With DD-RSH-CAM, we obtain for Y incorporated on the Li sublattice in trigonal LN a ZPL position for hole capture by a center of charge +1 of 5.14 eV, a Franck–Condon shift for hole capture at charge +1 of 0.78 eV, a ⟨ħω⟩ (h⁺ capture, initial q = +1) of 95 meV, a S (Huang–Rhys, lower bound) for h⁺ capture at q = +1 of 8.2, a classical barrier ΔEb for non-radiative hole capture in the +1 charge state of 6.14 eV and a luminescence band maximum for radiative capture of a hole by the defect with charge +1 of 4.37 eV.